Formula  Space group  Case  Functional  Result
PbF₄  I4/mmm  +1.5% (001) biaxial strain, out-of-plane dimension fixed  PET-OMat-S+D3(BJ) (machine-learned potential)  strain energy 4.299 meV atom⁻¹; mean in-plane normal stress in the tension-positive convention 2.863 GPa
ZnMgSr₂  R3m  -  MS-B86bl  ΔEf -0.05 eV atom⁻¹
Nb₃LiO₈  C2/c  -  HISS  CBM effective mass 1.34 m0
Al₃Ga₃Sb₄As₂  P3m1  -  PBEsol  Debye temperature derived from elastic moduli 290.3 K
AlInN₂  P3m1  ε_biax = -1% in the (112̄0) plane  PBEsol  strain energy 2.564 meV atom⁻¹; mean in-plane normal stress in the tension-positive convention -3.123 GPa
Pt₅SiAs  P4/mmm  -  PBEsol  cell volume per atom 15.4 Å³/atom
Ga₂AgCaGe  I4mm  -  r2SCAN-L  ΔEf -0.33 eV atom⁻¹
GaTiN₂  R3m  -  PET-OMat-S (machine-learned potential)  cell volume per atom 12.1 Å³/atom